Computed values

a HfGeTe(001) slab [#129] (top layer Te, then Hf) was studied in DFT-r2SCAN, where its surface relaxation Δz of the outer Te atoms (relative to the slab center, outward positive) equals -0.02 Å.